* NiV7 (Im-3m), Cu_Ni defect, 1/4 substitution: PET-OMat-S (machine-learned potential) substitution energy E_sub 0.87 eV
* CoFe2Ni2 (R-3m), (10-11)-oriented surface, 6.4 Å thick: PBEsol net magnetization 1.67 Bohr magnetons per atom
* Cr5V3 (Im-3m), neutral vanadium-on-Cr antisite defect (next to 2 Cr and 6 V), 32 atoms/cell: r2SCAN+rVV10 electronic density of states near the Fermi level (within about 0.4 eV) 0.807 states/eV per atom
* CuV9 (Cmmm), (010)-oriented surface, 5.9 Å thick: HSE03 (remark: doubtful: it includes the strain energy of another functional's geometry) surface energy γ 2.61 J m-2
* AlCu2Y3 (P4/mmm), Cu_Al (q = 0) defect, 24 atoms/cell: r2SCAN mean outward relaxation of the nearest neighbours around the defect -0.020 angstrom, maximum host-atom displacement Δr_max 0.043 angstrom
* N7Sc4Y3 (R-3m), Sc_Y (q = 0) defect (site 2 of 2), 42-atom cell, μ_i = μ_i(pure element): SCAN+rVV10 (remark: doubtful: it includes the strain energy of another functional's geometry) formation energy -0.35 eV
* MgNOSc (P4/mmm), Hf_Sc defect, 1/8 substitution: HSE06 calculated largest E_g near the Fermi energy 1.859 eV, calculated energy separation between the highest filled and lowest empty states 0.000 eV
* AsNi5 (C2/m), Sb_As defect, 1/6 substitution: PBEsol electronic density of states near the Fermi level (within about 0.4 eV) 1.310 states/eV per atom
* BrOYb (P4/nmm), two-dimensional structure, N = 3 layers: r2SCAN+D3(BJ) (remark: 4f levels left out) ionization potential (IP) 7.53 eV
* fct CoPt, Au_Co defect, 1/16 substitution: PBEsol substitution energy E_sub 0.67 eV
* F6Hg2TlW (Immm), (001)-oriented surface, 9.7 Å thick: rev-vdW-DF2 (remark: doubtful: it includes the strain energy of another functional's geometry) surface energy γ 0.14 J m-2
* BiInMg2 (Pmmn), (100)-oriented surface, 10.5 Å thick: PBEsol (remark: doubtful: the cell's symmetry or starting geometry may have kept it from a lower structure) mean nearest-neighbour distance 3.087 angstrom, height difference between the highest and lowest nuclei in the film 7.955 angstrom, minimum distance between any two atoms 3.050 angstrom
* HfCu4Zn4 (I4/mmm): PET-MAD-S 1.6 (machine-learned potential) (remark: doubtful: it relaxed to a cell whose proportions differ from the given one's by over 8%) V/N 13.7 Å^3/atom
* AgAl3Co2 (P4/mmm): PBEsol single-crystal elastic constant C33 161.7 GPa, single-crystal elastic constant C44 85.60 GPa, ν (Hill average) 0.304, longitudinal sound speed in the polycrystalline material 6.043 km/s, transverse acoustic velocity v_T in polycrystalline form 3.207 km/s, Debye temperature (elastic) 456.0 K
* MgPb4Se5 (C2/m), (100)-oriented surface, 12.2 Å thick: optPBE-vdW calculated E_g 0.99 eV
* Pd4Si3Y2Zn (P-4m2), Cd_Zn defect, 1/4 substitution: HSE06 (remark: doubtful: it includes the strain energy of another functional's geometry) substitution energy E_sub 0.79 eV
* AgAuMn (I4mm), (100)-oriented surface, 8.3 Å thick: PBEsol electronic density of states near the Fermi level (within about 0.2 eV) 0.459 states/eV per atom, degree of spin polarisation around E_F -34.17 %, maximum site-projected spin moment 4.185 Bohr magnetons
* GaO3Sc (C2/c), (001)-oriented surface, 7.9 Å thick: HSE06 surface energy γ 1.37 J m-2
* CaCu2Mg2 (P-1): HSE06 calculated E_g 0.00 eV
* Ga5HfMg2 (P-1), V_Mg (q = 0) defect, 32 atoms/cell: HSE06 electronic density of states near the Fermi level (within about 0.4 eV) 0.300 states/eV per atom
* hexagonal ZrO (P-62m), (10-10) surface, 16.7 Å film: v2-sregTM work function φ 3.71 eV
* AuSn3Sb2 (I4/mmm), In substituting for Sn (next to 4 Au and 2 Sb), 1 in 15: optB88-vdW (remark: doubtful: it includes the strain energy of another functional's geometry) substitution energy E_sub 0.00 eV
* SnPtSSe3 (Cm), sheet, 2 layers: vdW-DF2 energy of cleavage 0.27 J m-2
* Sb5Sc4Ti (I4/mmm), (001)-oriented surface, 14.4 Å thick: r2SCAN surface energy γ 0.56 J m-2